DFT results

compound & functional & result \\
\hline
Ta$_{2}$N(0001)/RuAs$_{2}$(010) & r2SCAN+rVV10 & shortest distance across 2.55 Å; interface dipole 0.0807 eV \\
WSe$_{2}$(0001)/Ba$_{3}$V$_{2}$O$_{8}$(0001) & r2SCAN+rVV10 & work of separation 0.329 J/m²; shortest distance across 3.57 Å; interface dipole 0.400 eV \\